DFT results

gaseous WO, name: tungsten monoxide by CCSD(T)//ωB97X-D3(BJ) (remark: not checked against measurements; includes a large, rough spin-orbit shift) -> anion vertical detachment energy 0.99 eV
gaseous Ta(SH)3, name: tris(sulfanyl)tantalum by PBE0-D3(BJ)//ωB97X-D3(BJ) (remark: not checked against measurements) -> anion vertical detachment energy (the anion is rearranged) 2.13 eV